Calculated properties

An In atom (bonded to 5 O; to 6 O without the defect; 2.20 Å from the defect) at an O vacancy (charge 0; the missing O was bonded to 2 In and 2 Zn; nearest metals Zn at 1.6 Å, In at 1.9 Å, In at 2.2 Å, Zn at 2.4 Å and In at 3.5 Å) in amorphous InGaZnO_x (In/Ga/Zn molar ratio 2/1/1) was studied in LAK on r²SCAN geometries (remark: such values missed their lab check, which had only other elements; a learned potential made the glass), where its C_Q(¹¹⁵In) equals -123 MHz.
Within TASK, Al_Ga with added F near the a-Al<sub>2</sub>O<sub>3</sub>/a-InGaZnO<sub>4</sub> interface (d<sub>int</sub> = 6.3 Å (in a-InGaZnO<sub>4</sub>, from interface #1)) (remark: one site in one model; the glass itself may hold the carrier; the same calculation in HSE06 missed its lab check) is found to have an E(0/-1) − E<sub>V</sub>, with E<sub>V</sub> of amorphous InGaZnO<sub>4</sub> of 0.00 eV.
Within transition-state theory on ωB97M-V//r²SCAN+rVV10, the reaction O-H* + RuCpEt(CO)2 → O-Ru(C5H5)(CO)2* + C2H6 (RuCpEt(CO)2 = dicarbonyl(cyclopentadienyl)(ethyl)ruthenium) on β-Si<sub>3</sub>N<sub>4</sub>(0001) with 6.0 OH/nm² and 6.0 NH/nm² (10 Pa gas pressure, 1.50 nm² cell) (remark: r2SCAN+rVV10 missed its lab check on sticking probabilities; the slab has a lower form) is found to have an Arrhenius activation energy for reaction from the adsorbed state (250 °C) of 1.26 eV, a log10 of the first-order rate constant for reaction of the adsorbed species, in s⁻¹, at 250 °C of 0.3, a lg(k<sub>rev</sub>/s⁻¹), T = 250 °C of -5.2 and a lg of the reactive collision probability at the surface at 250 °C of -11.1.
the 180° DW on (100) in o-ZrO<sub>2</sub> (Pca21) (with the tetragonal pattern reversed and the polar layers in register, strained across the polar axis by 0% along a and -3% along b) was studied in r²SCAN+rVV10 (remark: not checked against measurements), where its calculated VBM–CBM gap (of a single domain, on the supercell's k-mesh) equals 4.33 eV, its calculated VBM–CBM gap (with the walls, on the supercell's k-mesh) equals 4.17 eV, its valence band maximum relative to that of a single domain equals 0.11 eV and its conduction band edge relative to a single domain's equals -0.04 eV.
A Ga atom (neighbours O at 1.85, 1.87, 1.96 and 2.06 Å; H at 1.67 Å; nearest metal Zn at 2.82 Å; 1.67 Å from the defect) at interstitial H (charge -1; as H on metal; nearest metals Ga at 1.7 Å, Ga at 1.8 Å, Ga at 2.5 Å, In at 2.8 Å and Ga at 3.2 Å) in amorphous InGaZnO<sub>4</sub> quenched at 270 K/ps was studied in LAK ΔSCF on r²SCAN geometries (remark: not checked against measurements; a learned potential made the glass; usually not the lowest form at this charge; includes a lasting rearrangement of the glass; without the cell's charged background, about 0.2 eV higher per unit of positive charge), where its ΔBE(Ga 2p) relative to the Ga mean in the defect-free film equals -0.63 eV.
single Cd adatom on a free-standing pristine 1H-WS<sub>2</sub> monolayer was studied in HSE06+rVV10 on r²SCAN+rVV10 geometries (remark: not checked against measurements), where its trans-sheet penetration energy barrier measured from the as-landed position equals 8.41 eV.
An O atom (in Cl3H2Hf2O3; bonded to H and Hf; accepting an H bond from O) of the adsorbed product of the step Hf-O-H* + HfCl4 → Hf-O-HfCl3* + HCl (earlier: HfCl4 binds at O-H and loses Cl as HCl, then H2O replaces the grafted group's Cl with OH, releasing HCl (three times)) on (101)-oriented α-cristobalite SiO<sub>2</sub> with a single-silanol surface concentration of 4.9 × 10¹⁴ cm⁻² (adsorption density 0.61 nm⁻²) was studied in r²SCAN on r²SCAN+rVV10 geometries (remark: the product may have lower forms), where its Bader charge on O in the ground state equals -1.30 e, its final-state Bader charge of O, including the core-hole charge equals -0.75 e and its change in adsorbate Bader electron population from the ground state to the core-hole state (overestimates electron transfer) equals 0.16.
Within rev-vdW-DF2//r²SCAN+rVV10, the reaction NH3(g) → N(surface) + 3/2 H2(g) on Mo(100) surface carrying 2.5 adsorbed nitrogen atoms per nm², with no termination before adsorption (periodic surface cell, 0.79 nm² in area) (remark: r2SCAN+rVV10 missed its lab check; r2SCAN+rVV10's magnetism here may be an artefact) is found to have a ΔE<sub>r</sub> averaged over coverage from 0 to this value of -1.67 eV.
an intermediate minimum on the potential energy surface for the gas-phase ligand exchange Ga(C₂H₅)₃ + AlCl₃ → Ga(C₂H₅)₂Cl + Al(C₂H₅)Cl₂ (singlet, with both the reactant and the product bonds) was studied in ωB97X-D3(BJ), where its d(Ga–C) for the bond broken by the reaction equals 2.33 Å, its Mayer bond order of the Ga–C bond broken in the reaction equals 0.39, its d(Al–Cl) for the bond broken by the reaction equals 2.24 Å, its Mayer bond order of the Al–Cl bond broken in the reaction equals 0.75, its r(Ga–Cl) for the bond made in the reaction equals 2.39 Å and its Mayer bond order (MBO) of the Ga–Cl bond created during the reaction equals 0.48.
An As-site vacancy in GaAs (gallium monoarsenide) (total spin moment of 1 μB in the 0 charge state and 0 μB in the -1 charge state) was studied in DD-r²SCAN (remark: one charge is never the lowest (negative U)), where its generalized coordinate change ΔQ, charge states 0/-1 equals 10.89 amu^½ Å and its maximum ionic displacement between the 0 and -1 charge states equals 0.94 Å.
an O vacancy near the interface of amorphous Al2O3 on amorphous InGa3Zn2O8 (0.8 Å into the amorphous InGa3Zn2O8 from interface 2, total charge 0, reaction: the O vacancy + H2 → 2 H on its cations) was studied in r²SCAN+rVV10 (remark: one path at one site in one model; not checked against measurements), where its ΔE<sub>TS</sub> vs. neutral site + H<sub>2</sub>(g) equals 0.73 eV and its final-state energy relative to the isolated neutral site and gas-phase H<sub>2</sub> equals -0.63 eV.
An O atom (neighbours Ga at 1.88 Å (which has 4 O), In at 2.06 Å (5 O), In at 2.19 Å (6 O)) in amorphous InGaZnO_x (In/Ga/Zn molar ratio 1/1/2) (defect-free, melt-quenched sample 2, broadened by 1 eV, energy scale aligned to the experimental peak of ZnO) was studied in r²SCAN with half a core hole (remark: not checked against measurements; a learned potential made the glass), where its O K-edge σ<sub>abs</sub> at peak 1 of 2 equals 1.07 Mb and its σ<sub>peak</sub> (O K-edge, 2nd of 2 peaks) equals 1.02 Mb.
the fcc Cu Σ27(115)[1-10] symmetric tilt grain boundary with a solute N atom (solute coverage of one atom per 1.00 nm²) was studied in PBEsol (remark: only its sign in r2SCAN was checked against measurements), where its Rice-Wang change in cleavage work per impurity atom (negative when embrittling), impurity left in place on cleavage equals -0.24 eV.
Within optB88-vdW//rev-vdW-DF2, cyclo[CH(O)CHCHCHCH]* + O* → cyclo[CCHCH(O)CHCH]* + OH* on Ru(10-11) (remark: not checked against measurements) is found to have an energy of reaction with all species adsorbed separately of 0.61 eV.
CCO* on Ir(211) was studied in optB88-vdW//rev-vdW-DF2 (remark: the same calculation in rev-vdW-DF2 missed its lab check), where its formation energy relative to CH<sub>4</sub>(g), H<sub>2</sub>O(g) and H<sub>2</sub>(g) equals 2.70 eV.
the initial complex formed between CuCl and HCl in the gas phase before the oxidative-addition step that yields CuHCl₂ (spin multiplicity 1) was studied in r²SCAN-D4//ωB97X-D3(BJ) (remark: not checked against measurements), where its ΔH(298 K) relative to separated reactants equals -98.9 kJ/mol.
Within rev-vdW-DF2, Cp adsorbates on Mo<sub>3</sub>Si(110) with Si termination (slab area 2.03 × 10⁻¹⁴ cm² per cell) is found to have a work function Φ at 2.5 nm⁻² of 4.02 eV, a mean net charge per adsorbate from Bader analysis, coverage 2.5 per nm² of -0.71 e, a work function Φ at 3.0 nm⁻² of 3.99 eV, a mean net charge per adsorbate from Bader analysis, coverage 3.0 per nm² of -0.82 e, a work function Φ at 3.4 nm⁻² of 4.00 eV and a mean net charge per adsorbate from Bader analysis, coverage 3.4 per nm² of -0.80 e.
Within rev-vdW-DF2//r²SCAN+rVV10, the etch step *Hf + *OH + HCl(g) → *Hf-Cl + H2O(g) (HCl turning OH into H2O; once the site has reacted with 1 HCl) on pristine amorphous HfO<sub>2</sub> surface (periodic surface cell, 1.19 nm² in area) (remark: not checked against measurements; a barrierless path may exist; one patch of a glass that a learned potential made) is found to have an activation energy E<sub>a</sub>, referenced to the adsorbed state of 0.38 eV, an apparent activation barrier relative to the separated reactants of 0.01 eV, a transition-state energy relative to the adsorbed products of 0.14 eV and a highest overall barrier between any state and a later state, with the desorption step counted of 0.55 eV.
A Ga-site vacancy in GaN (gallium mononitride) (charge state -2, total spin 1/2, point group approx. Cs) was studied in DD-PBE0 on HSE06 geometries, where its total spin-up minus spin-down population of the Ga atoms equals -0.01 electrons and its total spin-up minus spin-down population of the N atoms equals 1.01 electrons.
Within HSE06, Ag on Zn's site in wurtzite ZnO in P63mc (charge 0, spin 1/2, about C3v symmetry, nucleus: Zn with 4 O at 1.94 to 1.98 Å, 3.3 Å from the atom with the most spin, mean of 6 alike) (remark: the isotropic part lacks core polarization) is found to have an isotropic part of the zinc-67 hyperfine coupling of -1.55 MHz and an axial hyperfine parameter b(⁶⁷Zn) (where A∥ = a + 2b) of -0.10 MHz.
The reaction Si-H* + SiH3(NSi2H6) → Si-NSi2H6* + SiH4 (ligand's swap with surface hydrogen) on H-terminated Si(100)-(2×1) with one H per dimer atom (simulation box cross-sectional area: 1.18 nm2) was studied in HSE06-D3(BJ)//r²SCAN+rVV10 with a ωB97M-V cluster correction (remark: not checked against measurements), where its adsorption energy prior to reaction (negative values indicate binding) equals -0.60 eV, its E(separated products) − E(separated reactants) equals -0.30 eV, its net energy change for adsorption plus surface reaction, starting from separated reactants and excluding product desorption equals -0.51 eV and its gaseous product desorption energy equals 0.21 eV.
gaseous SeH(SiMe3)⁻ (doublet, in loosely held pieces, anion of: hydrido(trimethylsilyl)selenium) was studied in ωB97X-D3(BJ) (remark: the ion is at best metastable), where its d<sub>min</sub>(Se–H) equals 2.210 Å and its Se-Si internuclear distance equals 2.205 Å.
a single Cu adatom on Rh(100) was studied in transition-state theory on RPBE with r²SCAN+rVV10's prefactor (remark: the same calculation in r2SCAN+rVV10 missed its lab check on barriers), where its adatom hop rate per path along the easy diffusion direction at 25 °C equals 3200 s⁻¹, its adatom hop rate per path along the easy diffusion direction at 100 °C equals 210000 s⁻¹, its adatom hop rate per path along the easy diffusion direction at 250 °C equals 2.4e+07 s⁻¹ and its adatom hop rate per path along the easy diffusion direction at 400 °C equals 3.4e+08 s⁻¹.
The etch step (*Si)SiF3 + HF(g) → *SiH + SiF4(g) (HF breaking the last Si-Si back bond; once the site has reacted with 2 HF) on Si0.5Ge0.5(100)-(2×1), with one H on each dimer atom (at a site where one Si atom starts bonded to F at 1.58, F at 1.59, F at 1.59, Si at 2.33 Å, 1.22 nm² cell) was studied in r²SCAN+rVV10 (remark: one random arrangement of the alloy), where its length of the newly formed Si-H bond in the product equals 1.49 Å.